{"compound": "LaAl3Ge2", "space_group": "P63/mmc, #194", "system": "neutral interstitial hydrogen (H_i), vs. pure elements, 48 atoms/cell", "method": "N12", "remark": "doubtful: it includes the strain energy of another functional's geometry", "formation energy E_f [eV]": 0.09}
{"compound": "Zr5Te4", "space_group": "I4/m", "system": "Ta substituting for Zr (12-fold site), 6.67% Ta", "method": "optB88-vdW", "density of electronic states g(E) within roughly 0.4 eV on either side of the Fermi level [states/eV per atom]": 0.615}
{"compound": "ThCr2Si2-type SrCo2Si2", "space_group": "I4/mmm", "system": "neutral Si vacancy, 25-atom cell", "method": "GAM", "remark": "doubtful: it relaxed to a cell whose proportions differ from the given one's by over 8%", "density of electronic states g(E) within roughly 0.4 eV on either side of the Fermi level [states/eV per atom]": 0.711}
{"compound": "Ga8P6AsSb", "space_group": "Amm2, #38", "system": "neutral missing gallium atom (v_Ga) (next to 1 As, 2 P and 1 Sb), 32 atoms per supercell", "method": "optB88-vdW", "theoretical gap between the highest occupied and lowest unoccupied levels [eV]": 0.000}
{"compound": "BaZnAl3", "space_group": "I4mm, #107", "system": "substitutional tin impurity at the aluminum site (Sn_Al) (5-fold site), site fraction 1/15", "method": "r²SCAN+SOC", "remark": "doubtful: it includes the strain energy of another functional's geometry", "substitution energy E_sub [eV]": -0.45}
{"compound": "ordered ZnSe0.75Te0.25", "space_group": "Pmm2, #25", "system": "neutral missing selenium atom (v_Se) (site 1 of 2), vs. pure elements, 32 atoms/cell", "method": "SCAN+rVV10", "remark": "doubtful: it includes the strain energy of another functional's geometry", "formation energy E_f [eV]": 2.62}
{"compound": "InGa7Se4S4", "space_group": "Pm, #6", "method": "r²SCAN+D3(BJ)", "unit cell dimension a [angstrom]": 6.416, "cell parameter along the b axis [angstrom]": 3.701, "unit-cell parameter c [angstrom]": 15.96}
{"compound": "Rb3KZn2SnPb", "space_group": "Pm, #6", "method": "HSE", "theoretical bandgap [eV]": 0.64}
{"compound": "Rb2VMnF6", "space_group": "Fm-3m, #225", "system": "neutral missing fluorine atom (Va_F), 30 atoms per supercell", "method": "r²SCAN", "average outward relaxation of the first-neighbor shell around the defect [angstrom]": -0.077, "maximum displacement of a host atom from its unrelaxed position [angstrom]": 0.102}
{"compound": "K2AgCuTe2", "space_group": "P-6m2, #187", "method": "r²SCAN", "unit cell dimension a [angstrom]": 4.637, "unit-cell parameter c [angstrom]": 9.810}
{"compound": "MnPt3Cu", "space_group": "Cmcm, #63", "system": "(0 0 1) surface plane, thickness t = 5.8 Å", "method": "HSE12s", "remark": "not the ground state", "net spin moment [μ_B/atom]": 1.12}
{"compound": "Fe3As", "space_group": "Pm-3m, #221", "system": "(1 1 1) surface plane, thickness t = 4.1 Å", "method": "r²SCAN+rVV10", "remark": "doubtful", "near-EF spin polarization [%]": -65.51, "orbital contribution to the magnetic moment of the most magnetic element [μ_B]": 0.057}